The (001) facet of PaTh3C4 in P4/mmm, no. 123 was studied in r2SCAN+rVV10, where its surface energy σ equals 1.13 J/m^2. The (151) surface of Au5Zn in Cmmm was studied in r²SCAN, where its surface energy σ equals 0.90 J/m^2. Within r²SCAN, the (021) facet of V4Cu3Ag9O16 in P1, no. 1 is found to have a surface energy σ of 0.45 J/m^2. Within r²SCAN, the (013) surface of ZrCuSi in Pnma is found to have a surface energy σ of 2.03 J/m^2. The (010) facet of Re6Hf2Y in Cmcm, no. 63 was studied in r²SCAN, where its surface energy σ equals 2.73 J/m^2. The (100) facet of BiLa4As3 in I4/mmm, no. 139 was studied in r2SCAN+rVV10, where its surface energy σ equals 0.69 J/m^2. Within r²SCAN, the (0001) facet of Hf2CsN3 in P-3m1, no. 164 (remark: may be polar) is found to have a surface energy σ of 1.81 J/m^2. Within r2SCAN+rVV10, the (011) facet of SnLa2O2S3 in Pnma, no. 62 is found to have a surface energy σ of 0.83 J/m^2. The (001) facet of AlCuPt3 in Cmcm, no. 63 was studied in r²SCAN, where its surface energy σ equals 2.03 J/m^2. The (011) facet of NiCoTc2Th2Si4 in Ibam, no. 72 was studied in r²SCAN, where its surface energy σ equals 1.87 J/m^2. Within r2SCAN+U+rVV10, the (100) facet of CuLaO2 in P21/m, no. 11 is found to have a surface energy σ of 0.49 J/m^2. The (0001) facet of Mn5Si3-type Y5Si3 was studied in r²SCAN, where its surface energy σ equals 1.21 J/m^2.